First-principles data

At the r2SCAN+SOC level, C3H5ClN4O4 (P21/c) shows a valence-band spin-splitting energy of 0.00 meV, a spin-splitting coefficient αVB of 0.00 eV Å, a spin splitting of the conduction band of 0.00 meV and a conduction band spin splitting parameter αc of 0.00 eV Å. At the r2SCAN+SOC level, C8H16N2O4 (P21/c) shows a valence-band spin-splitting energy of 0.00 meV, a spin-splitting coefficient αVB of 0.00 eV Å, a spin splitting of the conduction band of 0.00 meV and a conduction band spin splitting parameter αc of 0.00 eV Å. According to r2SCAN+SOC, CdCeK2S4 (P2/m) has a valence-band spin-splitting energy of 0.00 meV, a spin-splitting coefficient αVB of 0.00 eV Å, a spin splitting of the conduction band of 0.00 meV and a conduction band spin splitting parameter αc of 0.00 eV Å. According to r2SCAN+SOC, Be2NaCs3H8 (P-3m1) has a valence-band spin-splitting energy of 0.00 meV, a spin-splitting coefficient αVB of 0.00 eV Å, a spin splitting of the conduction band of 0.00 meV and a conduction band spin splitting parameter αc of 0.00 eV Å. According to r2SCAN+SOC, C10H6N4O4 (P21/c) has a valence-band spin-splitting energy of 0.00 meV, a spin-splitting coefficient αVB of 0.00 eV Å, a spin splitting of the conduction band of 0.00 meV and a conduction band spin splitting parameter αc of 0.00 eV Å. At the r2SCAN+SOC level, HfTlNaF6 (P-31c) shows a valence-band spin-splitting energy of 0.00 meV, a spin-splitting coefficient αVB of 0.00 eV Å, a spin splitting of the conduction band of 0.00 meV and a conduction band spin splitting parameter αc of 0.00 eV Å. At the r2SCAN+SOC level, HfP2S6 (R3) shows a valence-band spin-splitting energy of 10 meV and a spin splitting of the conduction band of 110 meV. According to r2SCAN+SOC, KAs2Se4 (P-1) has a valence-band spin-splitting energy of 0.00 meV, a spin-splitting coefficient αVB of 0.00 eV Å, a spin splitting of the conduction band of 0.00 meV and a conduction band spin splitting parameter αc of 0.00 eV Å. According to r2SCAN+SOC, C18H19N (C2) has a valence-band spin-splitting energy of 0.00 meV and a spin splitting of the conduction band of 0.00 meV. According to r2SCAN+SOC, BaZr(BO3)2 (R-3c) has a valence-band spin-splitting energy of 0.00 meV, a spin-splitting coefficient αVB of 0.00 eV Å, a spin splitting of the conduction band of 0.00 meV and a conduction band spin splitting parameter αc of 0.00 eV Å. At the r2SCAN+SOC level, Sr2TeCl2 (P-3m1) shows a valence-band spin-splitting energy of 0.00 meV, a spin-splitting coefficient αVB of 0.00 eV Å, a spin splitting of the conduction band of 0.00 meV and a conduction band spin splitting parameter αc of 0.00 eV Å. At the r2SCAN+SOC level, NaN2HO6 (C2/c) shows a valence-band spin-splitting energy of 0.00 meV, a spin-splitting coefficient αVB of 0.00 eV Å, a spin splitting of the conduction band of 0.00 meV and a conduction band spin splitting parameter αc of 0.00 eV Å. According to r2SCAN+SOC, C18H17N3S2 (P21) has a valence-band spin-splitting energy of 0.00 meV and a spin splitting of the conduction band of 0.00 meV. According to r2SCAN+SOC, C10H11ClO3 (Cc) has a valence-band spin-splitting energy of 0.00 meV and a spin splitting of the conduction band of 0.00 meV. According to r2SCAN+SOC, CaMg3C4O12 (R32) has a valence-band spin-splitting energy of 0.00 meV and a spin splitting of the conduction band of 0.00 meV. At the r2SCAN+SOC level, Sn3In4O12 (P1) shows a valence-band spin-splitting energy of 0.00 meV and a spin splitting of the conduction band of 0.00 meV. At the r2SCAN+SOC level, SrBON (P21/c) shows a valence-band spin-splitting energy of 0.00 meV, a spin-splitting coefficient αVB of 0.00 eV Å, a spin splitting of the conduction band of 0.00 meV and a conduction band spin splitting parameter αc of 0.00 eV Å. According to r2SCAN+SOC, Al2MgSe4 (R-3m) has a valence-band spin-splitting energy of 0.00 meV, a spin-splitting coefficient αVB of 0.00 eV Å, a spin splitting of the conduction band of 0.00 meV and a conduction band spin splitting parameter αc of 0.00 eV Å. According to r2SCAN+SOC, SnCa2Br6 (R-3m) has a valence-band spin-splitting energy of 0.00 meV, a spin-splitting coefficient αVB of 0.00 eV Å, a spin splitting of the conduction band of 0.00 meV and a conduction band spin splitting parameter αc of 0.00 eV Å. According to r2SCAN+SOC, TlNbWO6 (Imma) has a valence-band spin-splitting energy of 0.00 meV, a spin-splitting coefficient αVB of 0.00 eV Å, a spin splitting of the conduction band of 0.00 meV and a conduction band spin splitting parameter αc of 0.00 eV Å. According to r2SCAN+SOC, Ag5PO4Te (P4/nmm) has a valence-band spin-splitting energy of 0.00 meV, a spin-splitting coefficient αVB of 0.00 eV Å, a spin splitting of the conduction band of 0.00 meV and a conduction band spin splitting parameter αc of 0.00 eV Å. According to r2SCAN+SOC, C12H21NO2 (P-1) has a valence-band spin-splitting energy of 0.00 meV, a spin-splitting coefficient αVB of 0.00 eV Å, a spin splitting of the conduction band of 0.00 meV and a conduction band spin splitting parameter αc of 0.00 eV Å. At the r2SCAN+SOC level, ZnSrO2 (Pnma) shows a valence-band spin-splitting energy of 0.00 meV, a spin-splitting coefficient αVB of 0.00 eV Å, a spin splitting of the conduction band of 0.00 meV and a conduction band spin splitting parameter αc of 0.00 eV Å. According to r2SCAN+SOC, C13H11N (Pc) has a valence-band spin-splitting energy of 0.00 meV and a spin splitting of the conduction band of 0.00 meV.